DFT results

## orthorhombic TaTiNb₅Pd intermetallic in Immm
DFT (r2SCAN) results
heat of formation: -0.04 eV/atom

## hexagonal Co₂Au₂CuSb (cobalt gold copper antimonide) in P6̄m2
AM05 results
calculated bandgap energy: 0.00 eV

## tetragonal Cs₂ScI₅ (cesium scandium iodide) in P4/mmm, +1.5% strain along [001], no Poisson relaxation
hybrid DFT (HSE06) results
remark: doubtful
reciprocal of the direction-averaged inverse hole effective mass: 0.943 m_e

## trigonal CsCuGeF₆ in P312
PET-MAD-S 1.6 (machine-learned potential) results
elastic stiffness c44: 12.26 GPa
Poisson's ratio (Hill): 0.420
longitudinal acoustic velocity (polycrystalline average): 3.160 km s⁻¹
v_t (polycrystal): 1.175 km s⁻¹
Debye temperature from elastic constants: 150.3 K

## monoclinic AgCu₂Al intermetallic in Pm
DFT (r2SCAN) results
unit-cell parameter a: 4.543 angstrom
b: 2.779 angstrom
c: 8.943 angstrom
ρ_calc: 7.866 g/cm³
mean nearest-neighbour (NN) spacing: 2.582 angstrom
lattice angle β of the conventional cell: 101.6 degrees

## rhombohedral CoCu₂In₄ intermetallic in R3̄m
PBEsol+DMFT results
largest screened d-shell local moment in the paramagnetic phase: 0.587 Bohr magnetons
max. instantaneous d moment: 1.469 Bohr magnetons
quasiparticle mass enhancement factor m*/m_b: 1.725

## trigonal BaSi2 in P-3m1, +0.75% biaxial strain in the (11-20) plane
DFT (LDA) results
calculated bandgap energy: 0.00 eV
experiment: unstrained BaSi2 (orthorhombic): band gap 1.3 eV (polycrystal, resistivity vs temperature)

## cubic Na₂CoF₆ (sodium cobalt fluoride) in Fm3̄m
DFT (r2SCAN) results
volume: 12.3 A^3/atom

## rhombohedral Mg₃Ru₂In₂ intermetallic in R3̄m
DFT (LDA) results
mean density of states in a window of roughly ±0.2 eV centred on E_F: 0.362 states/eV per atom

## hexagonal ZrAuGa intermetallic in P6̄m2
DFT-PBEsol results
K_0: 141 GPa

## TaTiCo6 in Pmm2, +1% biaxial strain in the (001) plane
DFT-PBEsol results
mean density of states in a window of roughly ±0.2 eV centred on E_F: 1.183 states/eV per atom
spin polarization around the Fermi energy: -47.48 %
largest local spin magnetic moment μ_spin: 0.973 Bohr magnetons
E_strain: 2.793 meV atom⁻¹
mean in-plane stress σ_∥ (positive = tensile): 3.771 GPa

## tetragonal CuGa₃As₂Se₂ in P4̄m2
DFT-PBEsol results
remark: without LO-TO splitting
maximum zone-center phonon frequency (no LO-TO splitting): 270 cm^-1

## cubic Mn₂CoIn intermetallic in F4̄3m, (001) plane strained biaxially by +3.6%
rSCAN results
remark: doubtful
mean density of states in a window of roughly ±0.2 eV centred on E_F: 0.403 states/eV per atom
average Fermi velocity: 3.100 10⁵ m/s
spin polarization around the Fermi energy: 30.52 %
largest local spin magnetic moment μ_spin: 3.500 Bohr magnetons

## orthorhombic FeNi₂B (iron nickel boride) in Pnma
TM results
mean density of states in a window of roughly ±0.4 eV centred on E_F: 0.706 states/eV per atom
spin polarization around the Fermi energy: -46.23 %
largest local spin magnetic moment μ_spin: 2.425 Bohr magnetons

## rhombohedral BiAlO₃ (bismuth aluminum oxide) in R3̄c
DFT (r2SCAN) results
heat of formation: -2.29 eV/atom

## orthorhombic LuRu₂BP in Cmcm
hybrid DFT (HSE06) results
heat of formation: -0.84 eV/atom

## orthorhombic C₂N₂ in Pbca, at a pressure of 2 GPa
rev-vdW-DF2 results
volume: 13.9 A^3/atom

## tetragonal AmO₂ (americium oxide) in I4₁/amd
PBEsol+SOC results
magnetic moment per atom: 1.54 μB/atom

## orthorhombic RbNaBi₂Ti₄O₁₂ in Amm2, keeping the KNaBi₂Ti₄O₁₂ lattice
DFT (r2SCAN) results
remark: doubtful
m_e*: 0.99 m_e

## rhombohedral Rb₂Sn₂O₃ (rubidium tin oxide) in R3̄m, [11̄00]–[0001] shear strain: +2.4%
optB88-vdW results
E_strain: 0.634 meV atom⁻¹
τ: 0.315 GPa

## rhombohedral TaNb₂WC₄ (tantalum niobium tungsten carbide) in R3m, keeping the ZrNb₂WC₄ lattice
PET-OMAD-S (machine-learned potential) results
arithmetic mean of the Voigt and Reuss shear moduli: 133.7 GPa
aggregate Young's modulus Y (VRH): 344.0 GPa
elastic stiffness c11: 439.2 GPa
elastic stiffness c12: 176.1 GPa
elastic stiffness c13: 192.2 GPa
elastic stiffness c33: 410.8 GPa

## tetragonal MnPd₅Bi intermetallic in P4/mmm, 120° magnetic spiral
DFT-PBEsol results
magnetic moment per atom: 0.00 μB/atom

## triclinic NaInP (sodium indium phosphide) in P1̄
DFT-PBEsol results
heat of formation: -0.29 eV/atom

## trigonal NiAgB₂F₈ in P3̄m1
SevenNet-l3i5 (machine-learned potential) results
remark: without LO-TO splitting
maximum zone-center phonon frequency (no LO-TO splitting): 1059 cm^-1